- B1 AlN, shear strain of +3.6% between the [001] and [110] directions: PBEsol energy difference ΔE with respect to the unstrained lattice 10.42 meV per atom, τ_shear 11.21 GPa
- MgGeTi2O6 [R3], +1.5% isotropic strain within the (11-20) plane: PBEsol energy difference ΔE with respect to the unstrained lattice 2.575 meV per atom, mean in-plane stress σ_∥ (positive = tensile) 2.718 GPa
- NiO [Fm-3m], -1% isotropic strain within the (110) plane: MACE-MPA-0 (machine-learned potential) energy difference ΔE with respect to the unstrained lattice 2.348 meV per atom, mean in-plane stress σ_∥ (positive = tensile) -3.897 GPa
- SnSiO4 [C2], +2% uniaxial strain along [100]: PBE energy difference ΔE with respect to the unstrained lattice 0.529 meV per atom, uniaxial tensile stress (negative in compression) 0.704 GPa
- Nb2O5 [Cmmm], ε_[100] = +2.4%, uniaxial: revPBE (remark: doubtful: it includes the strain energy of another functional's geometry) energy difference ΔE with respect to the unstrained lattice -0.249 meV per atom
- Si2GeO6 [C2], (001)-plane biaxial strain: +2.25%, cell clamped out of plane: rigid-ion Morse (force field) energy difference ΔE with respect to the unstrained lattice 3.035 meV per atom, mean in-plane stress σ_∥ (positive = tensile) 1.513 GPa
- B8N7P [Pm], +1.6% uniaxial strain along [010]: GFN1-xTB (tight binding) energy difference ΔE with respect to the unstrained lattice 3.569 meV per atom, uniaxial tensile stress (negative in compression) 10.63 GPa
- wurtzite InP [P63mc], +2% uniaxial deformation along [0001], cell otherwise fixed: Vashishta (force field) energy difference ΔE with respect to the unstrained lattice 4.293 meV per atom, uniaxial tensile stress (negative in compression) 2.625 GPa
- zinc-blende HgSe [F-43m], +1.5% isotropic strain within the (001) plane: LDA energy difference ΔE with respect to the unstrained lattice 1.354 meV per atom, mean in-plane stress σ_∥ (positive = tensile) 0.548 GPa
- rock-salt TiN [Fm-3m], ε_[001] = +2%, uniaxial: SevenNet-l3i5 (machine-learned potential) energy difference ΔE with respect to the unstrained lattice 4.498 meV per atom, uniaxial tensile stress (negative in compression) 7.351 GPa
- ordered Al0.5Ga0.5N [P4/mmm], ε_[110] = -0.5%, uniaxial: r2SCAN energy difference ΔE with respect to the unstrained lattice 0.207 meV per atom, uniaxial tensile stress (negative in compression) -1.510 GPa
- zinc-blende AlAs, ε_[001] = -1.2%, uniaxial: GFN1-xTB (tight binding) energy difference ΔE with respect to the unstrained lattice 0.433 meV per atom, uniaxial tensile stress (negative in compression) -0.530 GPa
- ordered MoTe0.75S1.25 [Cm], -1% isotropic strain within the (100) plane: PET-OMat-S+D3(BJ) (machine-learned potential) energy difference ΔE with respect to the unstrained lattice 2.709 meV per atom, mean in-plane stress σ_∥ (positive = tensile) -2.183 GPa
- LaScSi2O7 [C2], -2% isotropic strain within the (001) plane: PBE energy difference ΔE with respect to the unstrained lattice 6.897 meV per atom, mean in-plane stress σ_∥ (positive = tensile) -4.066 GPa
- Pt3PdGeSi3 [Pm], +3% isotropic strain within the (100) plane: PET-OMat-S (machine-learned potential) energy difference ΔE with respect to the unstrained lattice 13.35 meV per atom, mean in-plane stress σ_∥ (positive = tensile) 4.292 GPa
- HfTiNb2N4 [P2/m], -1.5% isotropic strain within the (001) plane: MACE-MPA-0 (machine-learned potential) energy difference ΔE with respect to the unstrained lattice 5.541 meV per atom, mean in-plane stress σ_∥ (positive = tensile) -5.756 GPa
- TaWN2 [Pmm2], +1% isotropic strain within the (010) plane: PET-OMat-S (machine-learned potential) energy difference ΔE with respect to the unstrained lattice 4.701 meV per atom, mean in-plane stress σ_∥ (positive = tensile) 6.739 GPa
- Cs2RbI3 [I4/mmm], +3% uniaxial deformation along [001], cell otherwise fixed: MACE-MPA-0+D3(BJ) (machine-learned potential) energy difference ΔE with respect to the unstrained lattice 3.461 meV per atom, uniaxial tensile stress (negative in compression) 0.649 GPa
- MgAgP [Pnma], +1.5% biaxial strain in the (001) plane: PBE energy difference ΔE with respect to the unstrained lattice 2.169 meV per atom, mean in-plane stress σ_∥ (positive = tensile) 1.293 GPa
- hexagonal YAlO3 [P63/mmc], +3% isotropic strain within the (11-20) plane: PET-OMat-S (machine-learned potential) energy difference ΔE with respect to the unstrained lattice 17.60 meV per atom, mean in-plane stress σ_∥ (positive = tensile) 7.846 GPa
- Ba2SrCaTi4O12 [I4/mmm], (110)-plane biaxial strain: -3%, cell clamped out of plane: PBEsol (remark: doubtful) energy difference ΔE with respect to the unstrained lattice 33.05 meV per atom
- WMoSe4, sheet, +1.5% uniaxial strain in its plane, at right angles to a shortest lattice vector: PBE energy difference ΔE with respect to the unstrained lattice 2.204 meV per atom, in-plane uniaxial stress (+ tensile, − compressive) 1.567 N/m
- Sr2TiSnO6 [Fm-3m], +2% isotropic strain within the (001) plane: PBEsol energy difference ΔE with respect to the unstrained lattice 10.10 meV per atom, mean in-plane stress σ_∥ (positive = tensile) 6.432 GPa
- WMoS2Te2, sheet, +2.4% biaxial strain in its plane: rev-vdW-DF2 energy difference ΔE with respect to the unstrained lattice 14.52 meV per atom, average in-plane stress (tensile positive) 2.825 N/m